{"formula": "Ru2 Si1", "sg": "Pnma, no. 62", "xc": "PBEsol on rescaled r2SCAN geometries", "remark": "not checked against measurements", "bulk ballistic conductance per unit area along [001] at 300 K [×10¹⁵ S/m²]": 0.547}
{"formula": "Os", "sg": "P63/mmc", "xc": "RPBE on rescaled r2SCAN geometries", "remark": "not checked against measurements", "bulk ballistic conductance per unit area along [10-10] at 300 K [×10¹⁵ S/m²]": 1.12}
{"formula": "IrSi", "sg": "Pnma", "xc": "PBEsol on rescaled r2SCAN geometries", "remark": "not checked against measurements", "bulk ballistic conductance per unit area along [010] at 300 K [×10¹⁵ S/m²]": 0.693}
{"formula": "CoSi2", "sg": "Fm-3m", "xc": "PBEsol on rescaled r2SCAN geometries", "remark": "not checked against measurements", "bulk ballistic conductance per unit area along [1-10] at 300 K [×10¹⁵ S/m²]": 0.804}